Simulation summary

optB88-vdW//rev-vdW-DF2 gives the reaction Ni(tmeda)Cl2* + Al(CH3)3* → Ni(tmeda)Cl* + Al(CH3)3Cl* on Al-terminated NiAl(100) (tmeda: tetramethylethylenediamine) (remark: this method puts whole depositions too far uphill; a bond is so stretched that an adsorbate may be little more than its pieces) a reaction energy with each species adsorbed separately of -0.10 eV. B3LYP-D4/C-PCM predicts that the intermediate in the aqueous cleavage of the Si-N bond of Si(SiH3)3-NHSiH3 (a cluster model of silicon-rich nitride) by HF with H3O⁺ (3 further explicit waters, etchant at 1 mol/L, its parts already together, associative path; at this point: adduct) has a Si-N bond distance (bond to the leaving group) of 2.190 Å, an internuclear separation R(Si–F) of the new bond of 1.844 Å and an angle between the newly formed bond and the leaving-group bond of 180 deg. rev-vdW-DF2 predicts that an isolated Sn adatom on single-layer MoTe2 (remark: the same calculation in r2SCAN+rVV10 missed its lab check on barriers; relaxed in another spin state, of nearly the same energy; assumes that the spin changes freely along the path; functionals disagree on its spin) has an activation energy for adatom hopping along the easiest direction of 0.101 eV. r2SCAN molecular dynamics gives one impact of a neutral 25 eV Kr atom on Mo(110) without adsorbates (normal incidence, impact parameter 0.87 Å to a topmost Mo and 0.84 Å to a second Mo 2.1 Å below the top, T = 0 K) (remark: one trajectory, not a mean) a kinetic energy retained by the reflected krypton of 3.03 eV, a kinetic energy of reflected krypton normalised to its impact energy (E/E_0) of 12.1 %, an exit angle of the scattered Kr from the surface normal of 16 deg and a θ_scat of reflected Kr (measured from the incident direction) of 164 deg. HISS gives an O dangling bond, one Si back-bond, near the interface of SiO2 on Si0.5Ge0.5(001) held at the Si lattice parameter (5.3 Å into the amorphous SiO2 from interface 1, total charge 0, reaction: O-H → bare O + H on a nearby anion) (remark: one path at one site in one model; not checked against measurements) an E_a (forward) of 3.08 eV, an E_TS − E_FS of 0.52 eV and an energy change of the reaction (products minus reactants) of 2.57 eV. BEEF-vdW on rev-vdW-DF2 geometries predicts that an ordered monolayer of the thiol C7H8S (R-SH → RS* + H*, R = benzyl, H* on a surface anion) on bare wurtzite ZnO(10-10) (3.98 molecules per nm², 2 per cell) (remark: not checked against measurements) has a monolayer formation energy per molecule from the uncoated substrate and the vapor (negative values favorable) of -1.94 eV. PBEsol on HSE06 geometries gives B on the Mg site paired with Li on the Mg site in magnesia (charge +1, spin 1/2, about Cs symmetry, nucleus: Mg with 6 O at 2.00 to 2.20 Å, 2.2 Å from the atom with the most spin) (remark: HSE06, which gave the structure, may spread the hole too far; the isotropic part lacks core polarization) an isotropic HFCC of magnesium-25 of 2.69 MHz and an axial component b of the ²⁵Mg hyperfine tensor (A_∥ = A_iso + 2b) of -0.46 MHz. r2SCAN+rVV10 predicts that a surface O atom (bonded to 2 Al, and to Zr of the adsorbate; 0.2 Å above the adsorbate-free surface's top heavy atom; one of 2 alike) beside intact adsorbed ZrCl4 on Al2O3 (amorphous, bare surface) (adsorbed at an areal density of 0.90/nm²) (remark: one small patch, and a learned potential made the glass; at best metastable, as a reacted form is lower) has a d_min(O–Al) of 1.77 Å, an O-Al bond length (max) of 1.90 Å and an interatomic distance of the O-Zr bond (substrate to adsorbate) of 2.16 Å.